{"compound": "α-cristobalite SiO₂(101) with a single-silanol density of 4.9 nm⁻²", "system": "loss peak (mostly the O-H stretch of weakly hydrogen-bonded OH bonded to B) in the infrared difference spectrum (after less before, reacting groups only, field normal to the surface, 20 cm-1 line width) of the step B-O-H* + HfCl4 → B-O-HfCl3* + HCl (earlier: BCl3 binds at O-H and loses Cl as HCl, then H2O replaces the grafted group's Cl with OH, releasing HCl (twice)), cell covering 1.6 square nanometres", "method": "r2SCAN+rVV10", "remark": "not checked against measurements; the product may have lower forms", "lost infrared intensity, normalised to one cell and quoted for a single line of matching height [km/mol]": 37}